Calculated properties

unsupported (100) nanosheet comprising 6 cationic layers of orthorhombic Pca21-Hf0.5Zr0.5O2, polar axis c, Hf and Zr in alternate planes, 1×2 cell, bare, doped with 1 La for Hf and 1 interstitial H per 51 Å² cell, dopants in the outermost cation layer at the face with the lower vacuum level before doping by r²SCAN on r²SCAN+rVV10 geometries (remark: not checked against measurements; the doped film is only metastable) → dopant formation energy with H2O and hexagonal La2O3 as sources and monoclinic HfO2 as sink -1.915 eV per La, vacuum-level step of the doped film minus that of the undoped film (each as the originally higher-level face minus the other) 1.00 eV
freestanding ZrO2 membrane with (101) faces and 6 cation layers, derived from the tetragonal P42/nmc polymorph, indexing cell: 3.6 × 3.6 × 5.2 Å, surfaces: bare, defects per 45 Å² cell: 2 La_Zr and 1 V_O, dopant position: second cation layer by r²SCAN+rVV10 (remark: not checked against measurements; the doped film is only metastable) → La solution energy with hexagonal La2O3 as reactant and monoclinic ZrO2 as product -0.267 eV per La, ΔE_vac(doped) − ΔE_vac(undoped) with ΔE_vac taken as dopant-side face minus far face -1.24 eV
freestanding HfO2 membrane with (101) faces and 6 cation layers, derived from the tetragonal P42/nmc polymorph, indexed on a 3.6 × 3.6 × 5.2 Å cell, bare, doped with 1 La for Hf and 1 F for O per 45 Å² cell, dopants in the outermost cation layer by r²SCAN+rVV10 (remark: not checked against measurements; the doped film is only metastable) → solution energy (taking up hexagonal La2O3 and HF and giving off monoclinic HfO2 and H2O) -2.952 eV per La, ΔE_vac(doped) − ΔE_vac(undoped) with ΔE_vac taken as dopant-side face minus far face -0.50 eV